Pd8Cu2In [C2/m] was studied in DFT-PBEsol, where its elastic Debye temperature θ_D equals 304.5 K.
MgZr3Ir2NiGa2 [Amm2] was studied in SevenNet-0 (machine-learned potential), where its elastic Debye temperature θ_D equals 197.7 K.
Within PET-MAD-S 1.6 (machine-learned potential), Ti5SiCN3 [Imm2] is found to have an elastic Debye temperature θ_D of 800.5 K.
Within DFT-PBEsol, Mg2Pb3S3Se2 [R-3m] is found to have an elastic Debye temperature θ_D of 255.0 K.
HfTaSi [Ima2] was studied in DFT-PBEsol, where its elastic Debye temperature θ_D equals 403.0 K.
NaNi2In2 [P-1] was studied in DFT-HSE06, where its elastic Debye temperature θ_D equals 217.6 K.
TiTaNi2Al2Si2 [Pmm2] was studied in DFT-r2SCAN, where its elastic Debye temperature θ_D equals 453.9 K.
In3GaN2As2 [Cm] was studied in PET-OMAD-S+D3(BJ) (machine-learned potential), where its elastic Debye temperature θ_D equals 299.0 K.
Within DFT-PBEsol, RbSr2TaO5 [Immm] is found to have an elastic Debye temperature θ_D of 393.3 K.
Ti3NSe [Cmcm] was studied in DFT-PBEsol, where its elastic Debye temperature θ_D equals 531.4 K.
Within DFT-PBEsol, Rb2PdF3Cl [Amm2] is found to have an elastic Debye temperature θ_D of 189.3 K.
Within DFT-r2SCAN, Ba2Y2O5 [C2/m] is found to have an elastic Debye temperature θ_D of 361.0 K.